DFT results

Task: estimate the PET-OMat-S (machine-learned potential) result for the Al-Co-Pt-Ni compound AlCoPtNi (No. 47) (+1% uniaxial strain along [001]).
Answer: E_strain 0.452 meV/atom and uniaxial stress (tension positive) 1.170 GPa

Q: What does r2SCAN give for the Sr-Ga compound SrGa2 (No. 191) (-4.5% uniaxial strain along [1-100]) (remark: doubtful)?
A: The E_strain is 22.93 meV/atom.

Q: What does SevenNet-0 (machine-learned potential) give for La2YAl3O9 (lanthanum yttrium aluminum oxide) (No. 65) (+3.6% biaxial strain in the (001) plane)?
A: The E_strain is 27.99 meV/atom and the mean in-plane stress σ∥ (positive = tensile) is 10.96 GPa.

Task: estimate the PBEsol result for TiZrLaKO6 (No. 82) (+3% biaxial strain in the (001) plane, other dimensions held).
Answer: E_strain 25.01 meV/atom and mean in-plane stress σ∥ (positive = tensile) 10.17 GPa